Computed values

| Crystal | Functional | Remark | Result |
|---|---|---|---|
| Cd(0001) in contact with LiYF4(101) (scheelite type) | r2SCAN+rVV10 | this method failed a lab check: a work of adhesion's change between two substrates | work of separation 0.32 J/m²; work of adhesion (at most twice the metal's surface energy) 0.32 J/m²; contact angle 108 degrees |
| cubic CaS(100)/cubic MgO(100) | r2SCAN+rVV10 | - | work of separation 0.42 J/m²; shortest distance across 2.63 Å; interface dipole 0.29 eV |
| GaN(0001) contacted by PdTe2 | r2SCAN with HSE06 band edges | this method failed its lab check | electron barrier 0.16 eV; hole barrier 3.00 eV |
| crystalline Rh3Zr on amorphous Al2O3 with 2 O/nm² between them | r2SCAN | a learned potential made the glass; this method failed its lab check | effective work function 4.698 eV |